Computed values

Formula; System; Method; Remark; Distance from Al to its nearest bonded O neighbour [angstrom]; Al-O bond length (max) [angstrom]; Length of the Al-N bond to the adsorbed species [angstrom]
clean amorphous Al2O3; "surface Al atom (bonded to 4 O, and to N of the adsorbate; 1.2 Å below the adsorbate-free surface's top heavy atom) beside intact adsorbed pyridine, areal coverage of 0.90 per square nanometer"; r2SCAN+rVV10; "one small patch, and a learned potential made the glass; a bond of the surface opens"; 1.78; 1.88; 2.00